First-principles data

gaseous P(OH)2⁺, singlet, cation of: dihydroxophosphorus by ωB97X-D3(BJ) -> net atomic charge of phosphorus in the Hirshfeld scheme 0.73 e, minimum Hirshfeld charge of any OH ligand 0.13 e, most positive Hirshfeld (stockholder) charge on a coordinated OH group 0.15 e
amorphous InGaZnO4, Ga atom (bonded to 4 O; 2.29 Å from the defect) at interstitial H (charge +1; as a hydroxyl; nearest metals Ga at 2.3 Å, Zn at 2.4 Å, Zn at 2.6 Å, In at 2.8 Å and In at 2.8 Å) by r2SCAN (remark: such values missed their lab check; a learned potential made the glass; includes a lasting rearrangement of the glass) -> ⁷¹Ga quadrupolar coupling constant C_Q 14.7 MHz, quadrupole asymmetry parameter η 0.54
gas-phase ion-pair dissociation e⁻ + TiCl3(NC4H8) → TiCl2(NC4H8)⁺ + Cl⁻ + e⁻, ligand: pyrrolidino by ωB97M-V//ωB97X-D3(BJ) (remark: not checked against measurements) -> thermodynamic threshold energy at 0 K 7.99 eV
gas-phase reaction BiH2Br → BiH + HBr by ωB97M(2)//ωB97M-V (remark: not checked against measurements; the products need a change of spin) -> one-step activation enthalpy at 298 K 138.1 kJ mol⁻¹
the reaction SiHF* → SiF* + H* on Si-terminated C49-TiSi2(021) (axes a < c < b) by optB88-vdW//rev-vdW-DF2 (remark: not checked against measurements) -> reaction energy relative to isolated adsorbed species, without coadsorbate interactions -0.37 eV
Cu [Fm-3m], Rh_Cu at the 1/2⟨110⟩ edge dislocation, Burgers vector 1/2⟨110⟩, line along ⟨112⟩, glide plane (111), one defect per 8.7 Å of line by PBEsol -> Rh nearest-neighbour distance at the dislocation core 2.49 angstrom, net charge of Rh at the dislocation core from Löwdin population analysis -0.40 e, distance of the lowest-energy site from the dislocation core centre 4.3 angstrom, excess Voronoi volume of its most stable site in the clean dislocation core 5.9 %
gas-phase ion-pair formation e⁻ + AlEtCl2 → AlEtCl⁺ + Cl⁻ + e⁻ by ωB97M-V//ωB97X-D3(BJ) (remark: not checked against measurements) -> thermodynamic threshold energy at 0 K 8.31 eV
third transition state in the aqueous cleavage of the Si-Si bond of SiH(OH)2-SiH3 (a cluster model of silicon) by OH⁻, 3 further explicit waters, etchant at 1 mol/L, associative path; at this point: H transfer by B3LYP-D4/C-PCM -> interatomic distance r(Si-Si) for the bond to the departing group 4.071 angstrom, magnitude of the imaginary vibrational frequency 1099 cm-1
InP [P63mc], Holt IDB on the (10-10) plane, after sliding sideways from the ideal structure by PBEsol on r2SCAN geometries (remark: not checked against measurements) -> planar fault energy 387 mJ/m²
amorphous SiO2 surface with an OH density of 4.1 nm⁻², reaction [C2H3O2]* + Ru(acac)2(CO)2 → [C2H3O2]Ru(acac)2(CO)* + CO (Ru(acac)2(CO)2 = bis(acetylacetonato)dicarbonylruthenium) at a full inhibitor layer of acetic acid (bound by AcOH + OH* → C2H3O2* + H2O; 3.4 per nm²), less one molecule per cell,, 1.45 nm² cell, gas at 10 Pa by transition-state theory on rev-vdW-DF2//r2SCAN+rVV10 (remark: not checked against measurements; an unconfirmed saddle; one patch of a glass that a learned potential made; the slab has a lower form; with estimated vibrations) -> log10[k(250 °C)/s⁻¹] for the adsorbed precursor state reacting -13.5
gas-phase dissociative ionization e⁻ + BMe3 → BMe2⁺ + CH3 + 2 e⁻ by PBE0-D3(BJ)//ωB97X-D3(BJ) (remark: not checked against measurements) -> thermodynamic threshold energy at 0 K 10.37 eV
conversion of the ring species cyclo[CCH2CH2CHCCHCH2CH]* to cyclo[CCCH2CH2CCHCH2CH]* with release of H* onto Ir(111) by harmonic transition-state theory on RPBE//rev-vdW-DF2 -> base-10 logarithm of the forward reaction rate constant in s⁻¹ at 200 °C 10.2, base-10 logarithm of the forward reaction rate constant in s⁻¹ at 300 °C 10.8, base-10 logarithm of the forward reaction rate constant in s⁻¹ at 400 °C 11.2, 300 °C reverse rate constant per site at unit coverages, log10(k/s⁻¹) 7.4
hydrogenated amorphous silicon carbonitride (SiCN:H) with 39% H (modelled as Si36N22C28H54), reaction Si-H + H2 → Si-H + H2 of one molecule with one Si-H bond, at one 1.49 Å bond picked as typical, with the attacked Si bonded to 1 H, 1 N and 2 C, and the leaving H to 1 Si by r2SCAN+rVV10 (remark: barely checked against measurements; the glass is a bond-switching model; other bonds change too; probably about 0.2 eV too low, to judge by coupled cluster on molecules) -> barrier height ΔE‡ relative to the infinitely separated molecule and glass 2.47 eV, reaction barrier measured from the molecule's most stable state beside the bond 2.45 eV
c-Si, Se substitutional (Se_Si), net spin 0 μB at charge +2 and 1 μB at charge +1 by r2SCAN + one-dimensional multiphonon theory with HSE06 coupling (remark: other routes probably dominate; such values missed their lab check badly, and real capture can be far faster) -> hole trapping cross-section at 300 K, direct multiphonon mechanism, trap charge +1 before capture 1.1e-22 cm²
surface reaction CHCHCHCHCHC_ads → CHCHCCHCHC_ads + H_ads on single-crystal Ni(111) by r2SCAN+rVV10//rev-vdW-DF2 (remark: not checked against measurements) -> reaction energy relative to isolated adsorbed species, without coadsorbate interactions 0.10 eV
a-TiO2, one He atom, at one cell's lowest site, centred 2.35 Å from the nearest atom of the undisturbed glass, closest contact He to O 2.41 Å by rev-vdW-DF2 on r2SCAN+rVV10 geometries (remark: not checked against measurements; a learned potential made the glass) -> solution energy E_sol (gas-phase reference, negative = bound) 0.16 eV
gas-phase ion-pair formation e⁻ + V(NMe2)2 → V(NMe2)⁺ + NMe2⁻ + e⁻ by B2GP-PLYP-D3(BJ)//ωB97X-D3(BJ) (remark: not checked against measurements) -> thermodynamic threshold energy at 0 K 8.86 eV
gas-phase reaction e + TaF3Cl2 → TaF2Cl2 + F⁺ + 2e by B2GP-PLYP-D3(BJ)//ωB97X-D3(BJ) (remark: not checked against measurements) -> thermodynamic threshold energy at 0 K 23.12 eV
C [Fd-3m], recoiling C atom, bonded to 4 C, 184-atom cell at 0 K, kicked about 3° off [111], 3° from pointing at a bonded neighbour, on a line that passes 0.1 Å from the C atom 1.5 Å ahead, one trajectory after a recoil of 35.7 eV by r2SCAN molecular dynamics -> PE at 2.45 fs, referenced to the perfect lattice 12.56 eV, PE at 3.79 fs, referenced to the perfect lattice 22.54 eV, PE at 5.23 fs, referenced to the perfect lattice 14.07 eV, PE at 7.05 fs, referenced to the perfect lattice 12.69 eV, PE at 11.37 fs, referenced to the perfect lattice 20.13 eV, PE at 16.95 fs, referenced to the perfect lattice 25.53 eV
wurtzite GaN with Be on 8.33% of the cation sites and Zr on 8.33% of the cation sites, stress-free, one quasi-random Ga40Be4Zr4N48 cell by HSE06 (remark: not checked against measurements) -> √(C33^D/ρ) 7.75 km/s
(3-aminopropyl)triethoxysilane adsorbed on bare Co(0001), coverage 0.68 per nm², intact by r2SCAN+rVV10 (remark: at best metastable, as a reacted form is lower in r2SCAN+rVV10) -> deformation energy of the substrate 0.28 eV, deformation energy of the adsorbate 0.31 eV, interaction energy (E_int) of the distorted fragments, adsorbate and surface -2.81 eV, Ec^nl contribution to E_ads -1.07 eV
BrF3 adsorbed on hydroxylated α-Al2O3(0001), with 15.3 bridging OH per nm², coverage 0.73 per nm², intact by rev-vdW-DF2//r2SCAN+rVV10 (remark: not checked against measurements) -> adsorption energy, negative when adsorption is favourable -1.53 eV
O vacancy near the interface of SiO2 on the polar faces of 4H-SiC, 3.1 Å into the amorphous SiO2 from interface 1, the Si face, (0001), of 4H-SiC against SiO2, at a site bonded to 2 Si by r2SCAN (remark: one site in one model; a metastable level in HSE06; the same calculation in HSE06 missed its lab check) -> Fermi level above the 4H-SiC VBM at which charge states +2 and +1 have equal formation energy 0.63 eV
Si (Fd-3m) doped with 1.85 at.% substitutional B (9.2×10²⁰ cm⁻³), periodic array of neutral dopants, at the undoped r2SCAN lattice, no spin-orbit coupling by HSE06 on r2SCAN geometries (remark: not checked against measurements) -> root-mean-square matrix element for hole scattering by dopants, multiplied by the cell volume, at wavevector transfer 0.67 Å⁻¹ and 0.38 eV from the band edge 12 eV Å³
bond scission of adsorbed Al(CH3)2Cl2 that gives Al(CH3)Cl2* and CH3* on the Al-terminated (100) surface of RuAl by harmonic transition-state theory on RPBE//rev-vdW-DF2 -> base-10 logarithm of the forward reaction rate constant in s⁻¹ at 200 °C 11.8, base-10 logarithm of the forward reaction rate constant in s⁻¹ at 300 °C 12.2, base-10 logarithm of the forward reaction rate constant in s⁻¹ at 400 °C 12.5, 300 °C reverse rate constant per site at unit coverages, log10(k/s⁻¹) 6.1
non-crystalline SiO2 on top of a single MoS2 monolayer, Mo atom (bonded to 6 S at 2.38 to 2.39 Å; 3.1 Å into the monolayer MoS2 from the interface) in a stack by PBEsol ΔSCF on HSE06+D3(BJ) geometries (remark: atoms' shifts narrowly missed their lab check; one small model of the interface) -> core-level Mo 3d binding-energy shift (relative to the mean line inside the monolayer MoS2) 0.00 eV, initial-state part of the Mo 3d shift (relative to the mean line inside the monolayer MoS2) 0.00 eV, final-state (screening) part of the Mo 3d shift (relative to the mean line inside the monolayer MoS2) 0.00 eV
H3O⁺-assisted hydrolysis of GeH2(OH)–TeGeH3 (a cluster mimicking GeTe) at the Ge–Te bond in water, 3 further explicit waters, etchant at 1 mol/L, direct path with no adduct by ωB97M-V/SMD//B3LYP-D4 (remark: this method missed its lab check; probably too high, as the hydronium must stay beside the bond) -> maximum Gibbs energy rise from the reactants or any minimum to a later transition state at 25 °C 106.5 kJ mol⁻¹, common logarithm of the transition-state theory (TST) rate per bond per second in 1 molar etchant at 25 °C -5.9, dilute-limit log k at 25 °C (k = second-order Eyring rate constant per bond in M⁻¹ s⁻¹) -5.9
gaseous LaMeCl2 by PBE0-D3(BJ) -> molecular dipole 4.47 D, HOMO energy level -6.91 eV, calculated E_LUMO − E_HOMO 4.73 eV, zero-point correction 90.0 kJ mol⁻¹, molar entropy under standard conditions of pressure, 298 K 386 J/(mol K), calculated harmonic wavenumber of the strongest IR absorption band 309 cm-1
H-covered 4H-SiC(000-1) with bilayer steps, reaction NH3(g) + H* → NH2* + H2(g) (exchange with a surface group; the two bonds swap partners) at a surface Si atom at a step's edge, 2.62 nm² cell by RPBE//r2SCAN+rVV10 (remark: not checked against measurements) -> energy barrier measured from the adsorbed state 2.71 eV, ΔETS with reactants at infinite separation as reference 2.74 eV, barrier for the back reaction of the adsorbed products 2.71 eV, overall kinetic barrier for reaction and desorption (largest cumulative climb between any state and a later one) 2.74 eV
gas-phase electron-impact dissociative ionization e + TaCl5(OH2) → TaCl4(OH2)⁺ + Cl + 2e by B2GP-PLYP-D3(BJ)//ωB97X-D3(BJ) (remark: not checked against measurements) -> thermodynamic threshold energy at 0 K 10.45 eV
H3O⁺-assisted hydrolysis of Hf(OH)3–OHf(OH)3 (a cluster mimicking HfO2) at the Hf–O bond in water, 3 further explicit waters, etchant at 1 mol/L, hydrolysis by LC-ωPBE-D3(BJ)/SMD//B3LYP-D4 (remark: this method missed its lab check; includes the metal's uptake of water; the metal may hold too few waters; forms with a further bridge, which can be much lower, were left out) -> ΔG(separated reactants → reactant complex) at 25 °C -133.4 kJ mol⁻¹, ΔG‡ (Hf–O cleavage, 25 °C, vs. separated reactants) -65.8 kJ mol⁻¹, ΔG(separated reactants → product complex) at 25 °C -86.9 kJ mol⁻¹
gas-phase reaction [In(SiH3)3]2 → 2 In(SiH3)3 by a collision-limit estimate on ωB97M(2)//PBE0-D3(BJ) (remark: not checked against measurements; at the collision or kT/h limit) -> log10 of an upper bound on the high-pressure rate constant in s⁻¹ at 400 °C 13.1